Calculated properties

crystal, case, method, remark, initial-state contribution to the F 1s core-level shift relative to F bonded to W in gas-phase WF₆ [eV]
a-Si₃N₄ with 4.3 F/nm² and 4.3 NH/nm², "F atom (bonded to W; one of 6 alike) of intact adsorbed WF6, adsorbed at an areal density of 0.86/nm²", r2SCAN ΔSCF on r2SCAN+rVV10 geometries, "not checked against measurements; one small patch, and a learned potential made the glass; the surface is metastable, as it has a lower form; at best metastable, as a reacted form is lower", -1.74